Simulation summary

[DFT (r2SCAN)] Ca1 Mg1 Y2 [P4/mmm, No. 123]: mean Bader effective charge QB of Ca = 1.10 e, mean Bader effective charge QB of Y = 0.16 e, mean Bader effective charge QB of Mg = -1.42 e
[r2SCAN+U shifted to the HSE06 gap] B1 H1 O9 P2 Rb1 V1 [P21/c, No. 14]: long-wavelength refractive index = 1.61, electronic contribution to the dielectric constant = 2.59, real part of the complex refractive index at 589 nm = 1.63, optical birefringence (λ → ∞) = 0.049, birefringence Δn at 589 nm = 0.057, νd = 46